{"formula": "ordered InSe0.5S0.5", "sg": "P3m1", "case": "nanosheet, 3 layers thick", "xc": "HSE06@PBE", "remark": "doubtful", "electron affinity χ [eV]": 4.65}
{"formula": "ReAg2Cl6", "sg": "R-3", "case": "nanosheet, 2 layers thick", "xc": "LDA", "electron affinity χ [eV]": 5.88}
{"formula": "ordered In0.75Ga0.25N (010) surface", "sg": "Cm", "case": "3.5 Å thick film", "xc": "r2SCAN", "electron affinity χ [eV]": 4.14}
{"formula": "GeHfO3", "case": "nanosheet", "xc": "PBE0@PBE", "electron affinity χ [eV]": 2.08}
{"formula": "NaBiF4", "sg": "R-3m", "case": "(11-20) surface, 6.2 Å film", "xc": "PBEsol+D3(BJ)", "electron affinity χ [eV]": 2.66}
{"formula": "aluminum arsenide", "case": "slab cut parallel to the (110) plane, ~10 Å thick, outermost As replaced by P", "xc": "AM05", "electron affinity χ [eV]": 4.57}
{"formula": "Ta2O5", "sg": "Cmmm", "case": "(010) surface, 19.7 Å film", "measured": "Ta2O5 (phase not stated): electron affinity 3.3 eV", "xc": "PBEsol", "electron affinity χ [eV]": 4.73}
{"formula": "InAl2P2As (11-20) surface", "sg": "P3m1", "case": "8.0 Å thick film", "xc": "r2SCAN", "electron affinity χ [eV]": 4.11}
{"formula": "Mo3TeSe5", "case": "nanosheet", "xc": "PBEsol", "remark": "doubtful", "electron affinity χ [eV]": 4.03}
{"formula": "barium hexafluorogermanate (11-20) surface", "sg": "R-3m", "case": "7.5 Å thick film", "xc": "HSE06@PBE", "electron affinity χ [eV]": 2.89}
{"formula": "ordered In0.5Al0.5N", "case": "slab cut parallel to the (010) plane, ca. 12 Å thick, in the ordered crystal's own setting, outermost In sites occupied by Y", "xc": "PBEsol", "electron affinity χ [eV]": 2.11}
{"formula": "GaAlInP3 (11-20) surface", "sg": "P3m1", "case": "5.9 Å thick film", "xc": "PBE", "electron affinity χ [eV]": 4.88}
{"formula": "ordered GeS0.5Se0.5", "sg": "Pmc21", "case": "nanosheet, 3 layers thick", "xc": "SCAN", "remark": "doubtful", "electron affinity χ [eV]": 3.52}
{"formula": "B4 zinc oxide (10-10) surface", "case": "8.4 Å thick film", "measured": "electron affinity 4.6 eV (single crystal, (10-10) face, sputtered and annealed, extrapolated to time zero after annealing, ARUPS)", "xc": "PBEsol", "electron affinity χ [eV]": 4.86}
{"formula": "theta-alumina (100) surface", "case": "11.5 Å thick film", "measured": "Al2O3 (phase not stated): electron affinity 1 eV", "xc": "PBEsol", "electron affinity χ [eV]": 2.58}
{"formula": "Al2PAs", "sg": "Pmn21", "case": "(110) surface, 13.6 Å film", "xc": "HSE06@PBE", "electron affinity χ [eV]": 3.57}
{"formula": "keatite (SiO2)", "sg": "P43212", "case": "(001) surface, 9.1 Å film", "measured": "SiO2 (phase not stated): electron affinity 0.9 eV", "xc": "WC", "electron affinity χ [eV]": 4.61}
{"formula": "Ru2Sb2TeS", "sg": "P21", "case": "(001) surface, 12.0 Å film", "xc": "HSE06", "electron affinity χ [eV]": 4.07}
{"formula": "Föppl-structure lithium peroxide (11-20) surface", "case": "6.3 Å thick film", "xc": "HSE06@PBE", "electron affinity χ [eV]": 1.30}
{"formula": "bismuth telluride", "sg": "R-3m", "case": "nanosheet, layer number N = 1", "measured": "Bi2Te3 (R-3m): electron affinity 5.2 eV", "xc": "rev-vdW-DF2", "electron affinity χ [eV]": 4.60}
{"formula": "CdO", "sg": "F-43m", "case": "(110) surface, 3.5 Å film", "xc": "PBE", "electron affinity χ [eV]": 4.69}
{"formula": "PbSnS2 (010) surface", "sg": "Amm2", "case": "8.1 Å thick film", "xc": "HSE06@PBE", "electron affinity χ [eV]": 3.85}
{"formula": "GeSnSTe", "sg": "Amm2", "case": "nanosheet, layer number N = 1", "xc": "LDA", "remark": "doubtful", "electron affinity χ [eV]": 4.06}
{"formula": "titanium dioxide (001) surface", "sg": "Pnma", "case": "18.0 Å thick film", "measured": "TiO2 (rutile, P42/mnm): electron affinity 4 eV (single crystal, derived from Au barrier height, assuming effective mass 9 m0, Au Schottky barrier)", "xc": "PBEsol", "electron affinity χ [eV]": 3.98}
{"formula": "Bi3SbS2TeSe3", "sg": "Cm", "case": "sheet, 2 layers", "xc": "HSE06@PBE", "remark": "doubtful", "electron affinity χ [eV]": 5.40}
{"formula": "cubic aluminum phosphide (110) surface", "case": "9.7 Å thick film", "xc": "PW91", "electron affinity χ [eV]": 4.58}
{"formula": "ordered Ga0.5Al0.5N (100) surface", "sg": "P-4m2", "case": "4.7 Å thick film", "xc": "PBEsol", "electron affinity χ [eV]": 4.02}
{"formula": "ordered Si0.5Ge0.5 (010) surface", "sg": "Imm2", "case": "d_slab = 6.5 Å, hydrogen termination", "xc": "HSE06", "electron affinity χ [eV]": 3.53}
{"formula": "δ-gallium selenide", "case": "nanosheet, 2 layers thick", "measured": "GaSe (phase not stated): electron affinity 3.35 eV", "xc": "r²SCAN+D4", "electron affinity χ [eV]": 3.80}
{"formula": "ferroelectric LiNbO3", "sg": "R3c", "case": "(11-20) surface, 5.1 Å film", "measured": "LiNbO3 (R3c): electron affinity 1.5 eV", "xc": "r²SCAN+rVV10", "electron affinity χ [eV]": 2.56}
{"formula": "zinc-blende gallium nitride (110) surface", "sg": "F-43m", "case": "6.4 Å thick film", "measured": "GaN (P63mc): electron affinity 4.11 eV (n-type)", "xc": "LAK", "electron affinity χ [eV]": 4.11}
{"formula": "WSeTe", "sg": "P-3m1", "case": "nanosheet, layer number N = 1", "xc": "HSE06@PBE", "remark": "doubtful", "electron affinity χ [eV]": 3.52}